We ran r2SCAN+rVV10 on Ag2SbCl8 [C2/m] and found that its real relative permittivity (n² − k²) at 633 nm is 1.2 and its ε2 at 633 nm is 2.2. When RbPb3Cl7 [#12] is calculated with r2SCAN+rVV10, the electron DOS effective mass is 1.0 m0, the effective density of states in the conduction band at 300 K is 2.7e+19 per cm³, the energy separation between the two lowest conduction bands is 0.64 eV, the effective hole mass is 1.7 m0, the density of states effective mass of holes is 3.5 m0 and the effective density of states in the valence band at 300 K is 1.6e+20 per cm³. When K5H3S5O14 [C2/m] is calculated with r2SCAN meta-GGA, the K0 is 21 GPa. When BaAgSnTe3 [#11] is calculated with r2SCAN+rVV10, the distance between the nearest silver and tellurium atoms is 2.85 Å, the distance between the nearest tin and tellurium atoms is 2.99 Å and the distance between the nearest barium and tellurium atoms is 3.50 Å. We ran r2SCAN meta-GGA on AgGa14Al [#123] and found that its 4d orbital population per Ag atom (occupied states) is 9.7, its silver 4d band centre (filled states only, Fermi level at zero) is -5.45 eV, its 4s orbital population per Ga atom (occupied states) is 1.2, its gallium 4s band centre (filled states only, Fermi level at zero) is -5.29 eV, its 4p orbital population per Ga atom (occupied states) is 1.8 and its gallium 4p band centre (filled states only, Fermi level at zero) is -4.52 eV. We ran r2SCAN+rVV10 on IrCl4F6 [#14] and found that its distance between the nearest iridium and fluorine atoms is 1.85 Å and its Cl–Cl nearest-neighbor distance is 1.98 Å. We ran r2SCAN shifted to the HSE06 gap on MgZr4O9 [#12] and found that its long-wavelength refractive index is 2.06, its ε∞ is 4.23, its optical constant n at 589 nm is 2.10, its long-wavelength refractive-index anisotropy is 0.061, its optical anisotropy Δn (589 nm) is 0.066 and its V-number is 40. When LiAgSc2Se4 [#10] is calculated with HSE06 hybrid DFT, the theoretical minimum vertical gap between the valence and conduction bands is 2.18 eV and the bandgap calculated with spin–orbit coupling (SOC) is 1.78 eV.